Calculated properties

1. LaMgSb$_2$ (space group P4/nmm, #129), (112) surface plane: PET-MAD NH$_3$ dissociation TS energy from a machine-learning potential on structures it optimized -0.11 eV, E$_{ads}$(NH$_3$, molecular) (MLIP energies and geometries) -1.13 eV, MLIP energy of adjacent coadsorbed NH$_3$ fragments (MLIP-relaxed structures) -2.02 eV
2. ThFe$_2$Si$_2$ (space group I4/mmm, #139), (001) surface plane: PET-MAD NH$_3$ dissociation TS energy from a machine-learning potential on structures it optimized -0.24 eV, E$_{ads}$(NH$_3$, molecular) (MLIP energies and geometries) -1.10 eV, MLIP energy of adjacent coadsorbed NH$_3$ fragments (MLIP-relaxed structures) -1.56 eV
3. ZrNiP (space group Pnma, #62), (210) surface plane: PET-MAD NH$_3$ dissociation TS energy from a machine-learning potential on structures it optimized -0.24 eV, E$_{ads}$(NH$_3$, molecular) (MLIP energies and geometries) -1.34 eV, MLIP energy of adjacent coadsorbed NH$_3$ fragments (MLIP-relaxed structures) -1.62 eV
4. LaCoGe (space group P4/nmm, #129), (001) surface plane: PET-MAD NH$_3$ dissociation TS energy from a machine-learning potential on structures it optimized 0.41 eV, E$_{ads}$(NH$_3$, molecular) (MLIP energies and geometries) -0.54 eV, MLIP energy of adjacent coadsorbed NH$_3$ fragments (MLIP-relaxed structures) -0.48 eV